## Rb₈Hg₂Al₅VTe₁₆ [P-42m, #111]
HSE results
theoretical band gap Eg: 1.2 eV

## CuCoO₂ [C2/m, #12]
r²SCAN results
remark: the magnetic order is undecided
largest local moment: 2.44 μB

## Ta₂Co₃Si(11-23) [P6₃/mmc, #194]
r²SCAN results
surface energy per unit area: 2.9 J/m^2

## MgZnSiO₄ [R-3, #148]
r2SCAN+U, scaled to measurement results
Mn²⁺ emission energy (r2SCAN+U): 2.48 eV

## SnNbO₄(311) [Cmmm, #65]
r2SCAN+rVV10 results
remark: perhaps lowered by a distortion
surface energy per unit area: 0.5 J/m^2

## Mg₁₁Zn₄TiS₁₆ [I4/mmm, #139]
r²SCAN results
remark: the magnetic order is undecided
net magnetization: 0.0 μB/atom

## AgS₂O₇ (silver(II) disulfate) [C2/c, #15], (110) face
the study of adsorption in HSE06+D4 (starting from r2SCAN's structures) results
energy of adsorption of H₂O from the D4-corrected HSE06 hybrid functional: -0.66 eV

## NaCaBiMoO₆ [Pna2₁, #33]
r²SCAN results
G-modulus: 22 GPa
Young's modulus E: 57 GPa

## TmV17B36 [Cmmm], (001) surface
r²SCAN results
surface energy per unit area: 2.7 J/m^2

## Ni₂Zr₂₅Br₄₈ [R3m, #160]
HSE results
theoretical band gap Eg: 0.7 eV

## LiBa₇Ir₈F₄₈ [P1, #1]
r²SCAN results
mass density: 6.21 g/cm³
E_compound − E_competing phases: 11 meV atom⁻¹
cohesive energy per atom: 4.43 eV atom⁻¹
D(EF): 0.30 per eV per atom

## AgMgZnF₅ [C2/c, #15]
r²SCAN results
net magnetization: 0.0 μB/atom